r2SCAN ΔSCF run on amorphous In-Ga-Zn oxide (In:Ga:Zn = 10:1:1), O atom (of those within 4 Å) whose 1s level changes most at an O vacancy holding one H (charge -1; with two electrons trapped on metals) (remark: not checked against measurements; a learned potential made the glass; without the cell's charged background, about 0.2 eV higher per unit of positive charge; most sites may ionize in a larger cell; some sites aren't minima in HSE06; some sites include a lasting rearrangement of the glass; most sites are probably less stable than at charge +1) finished: mean core-level binding-energy shift ΔE_B of O 1s (3 sites bonded to 3 In and 1 Zn, zero at the O average of the defect-free film) = -0.11 eV, mean O 1s binding energy of the 3 sites bound to 4 In minus that of all O atoms in the defect-free film = -0.25 eV
r2SCAN ΔSCF run on amorphous InGaZnO4 of low density (5.24 g/cm³), O atom (neighbours Ga at 1.84 Å (which has 4 O), Zn at 1.99 Å (4 O), In at 2.11 Å (5 O), In at 2.61 Å (4 O); 3.28 Å from the defect) at an O vacancy with one H 2.6 Å away (charge -1; as H on metal; the missing O was bonded to 2 In and 2 Zn; the metals nearest to the vacant site are In at 1.6 Å, In at 2.0 Å, Zn at 2.2 Å, Zn at 2.3 Å and Ga at 3.4 Å) (remark: not checked against measurements; a learned potential made the glass; metals trap two of the electrons, and in HSE06 such forms are almost never as stable as charge +1; without the cell's charged background, about 0.2 eV higher per unit of positive charge) finished: O 1s core-level shift (CLS) from the mean O binding energy in the pristine film = -0.44 eV